{"formula": "TaNb2CN2", "sg": "P3m1", "case": "substitutional Se impurity at the C site (site 1 of 2), site fraction 1/8", "xc": "SOGGA", "mean density of states in a window of roughly ±0.4 eV centred on E_F [states/eV per atom]": 0.324}
{"formula": "CoGa2", "sg": "P4/mmm", "xc": "BEEF-vdW", "mean density of states in a window of roughly ±0.4 eV centred on E_F [states/eV per atom]": 0.552}
{"formula": "Ni2As", "sg": "Fm-3m", "case": "substitutional Pt impurity at the Ni site, site fraction 1/16", "xc": "LDA", "mean density of states in a window of roughly ±0.4 eV centred on E_F [states/eV per atom]": 0.794}
{"formula": "SrPtNiGa2", "sg": "P4/nmm", "case": "neutral Ni monovacancy, 30-atom supercell", "xc": "PBEsol", "mean density of states in a window of roughly ±0.4 eV centred on E_F [states/eV per atom]": 0.503}
{"formula": "GaSiTe4", "sg": "I-4", "xc": "LDA", "mean density of states in a window of roughly ±0.4 eV centred on E_F [states/eV per atom]": 0.620}
{"formula": "Y2Pt5Si2", "sg": "P4/mmm", "case": "neutral Y monovacancy (12-fold site), 36-atom supercell", "xc": "PBEsol", "mean density of states in a window of roughly ±0.4 eV centred on E_F [states/eV per atom]": 0.411}
{"formula": "CaLaSe2", "sg": "I4_1/amd", "xc": "r2SCAN", "mean density of states in a window of roughly ±0.4 eV centred on E_F [states/eV per atom]": 0.387}
{"formula": "ordered Si0.5Ge0.125Sn0.375", "sg": "P3m1", "xc": "WC", "mean density of states in a window of roughly ±0.4 eV centred on E_F [states/eV per atom]": 0.057}
{"formula": "La8Ir5Ni", "sg": "I-4", "xc": "HSE06", "mean density of states in a window of roughly ±0.4 eV centred on E_F [states/eV per atom]": 0.413}
{"formula": "V4CrFe3", "sg": "P4/mmm", "xc": "PBEsol", "mean density of states in a window of roughly ±0.4 eV centred on E_F [states/eV per atom]": 1.133, "spin polarisation in the vicinity of the Fermi level [%]": 30.16, "maximum site-projected spin moment [Bohr magnetons]": 0.912}
{"formula": "Sc5Ir6Sn", "sg": "C2/m", "case": "substitutional Ti impurity at the Sc site (site 2 of 3), site fraction 1/10", "xc": "r2SCAN", "mean density of states in a window of roughly ±0.4 eV centred on E_F [states/eV per atom]": 0.289}
{"formula": "NiAg2Cu5", "sg": "Pmmm", "xc": "LDA", "mean density of states in a window of roughly ±0.4 eV centred on E_F [states/eV per atom]": 0.448}
{"formula": "TaNiTe2", "sg": "Pmna", "xc": "HSE06+D3(BJ)", "mean density of states in a window of roughly ±0.4 eV centred on E_F [states/eV per atom]": 0.327}
{"formula": "Zr4C2AsSe", "sg": "P-6m2", "xc": "r2SCAN+SOC", "mean density of states in a window of roughly ±0.4 eV centred on E_F [states/eV per atom]": 0.368}
{"formula": "Ag2CuSn", "sg": "P4/mmm", "case": "neutral Cu monovacancy, 32-atom supercell", "xc": "rVV10", "mean density of states in a window of roughly ±0.4 eV centred on E_F [states/eV per atom]": 0.312}
{"formula": "Zr4AuSnC2", "sg": "P-6m2", "case": "neutral interstitial C, 32-atom supercell", "xc": "r2SCAN+SOC", "mean density of states in a window of roughly ±0.4 eV centred on E_F [states/eV per atom]": 0.419}
{"formula": "FePd2Ni7", "sg": "P2/m", "case": "substitutional In impurity at the Pd site, site fraction 1/6", "xc": "r2SCAN", "mean density of states in a window of roughly ±0.4 eV centred on E_F [states/eV per atom]": 0.950, "spin polarisation in the vicinity of the Fermi level [%]": -67.37, "cell spin magnetic moment [Bohr magnetons]": 25.08, "maximum site-projected spin moment [Bohr magnetons]": 3.158}
{"formula": "ordered Y2Co2In0.5Ga0.5", "sg": "C2", "xc": "vdW-DF-cx", "mean density of states in a window of roughly ±0.4 eV centred on E_F [states/eV per atom]": 0.881, "spin polarisation in the vicinity of the Fermi level [%]": -8.04, "maximum site-projected spin moment [Bohr magnetons]": 0.375}
{"formula": "TaSnS2Se2", "sg": "P-3m1", "case": "substitutional Br impurity at the S site, site fraction 1/8", "xc": "PBEsol", "mean density of states in a window of roughly ±0.4 eV centred on E_F [states/eV per atom]": 0.407}
{"formula": "Y2Ga3Al3", "sg": "R-3m", "xc": "PBEsol", "mean density of states in a window of roughly ±0.4 eV centred on E_F [states/eV per atom]": 0.358}
{"formula": "Co2AsTe2", "case": "substitutional Al impurity at the As site in a sheet, site fraction 1/7", "xc": "r2SCAN", "mean density of states in a window of roughly ±0.4 eV centred on E_F [states/eV per atom]": 0.507}
{"formula": "ordered HfTa0.25Nb0.75N2", "sg": "Pm", "case": "substitutional W impurity at the Hf site (site 3 of 4), site fraction 1/8", "xc": "r2SCAN+rVV10+SOC", "mean density of states in a window of roughly ±0.4 eV centred on E_F [states/eV per atom]": 0.251}
{"formula": "Nb3Rh", "sg": "Pm-3n", "case": "W substituting for Nb, 4.17% W", "xc": "TM", "mean density of states in a window of roughly ±0.4 eV centred on E_F [states/eV per atom]": 0.924}
{"formula": "Mn2Fe4PdNi5", "sg": "P2/m", "xc": "HSE12s", "mean density of states in a window of roughly ±0.4 eV centred on E_F [states/eV per atom]": 0.264, "spin polarisation in the vicinity of the Fermi level [%]": -34.19, "maximum site-projected spin moment [Bohr magnetons]": 4.015}